MS2 run on Sc3CuS3TeSe (P-6) (remark: doubtful: it includes the strain energy of another functional's geometry) finished: enthalpy of mixing ΔH_mix from the P-62m end members Sc3CuS3Se2 and Sc3CuS3Te2 = -3.953 meV per atom